At the OFR2 level, a vanadium-for-Zr substitution in ordered Hf0.5Zr0.5Ir3 in P4/mmm, no. 123 (1 in 4) shows a density of electronic states g(E) within roughly 0.4 eV on either side of the Fermi level of 0.704 states/eV per atom.
At the vdW-DF2 level, Ni3RhTa2 in Amm2, no. 38 shows a density of electronic states g(E) within roughly 0.4 eV on either side of the Fermi level of 0.613 states/eV per atom.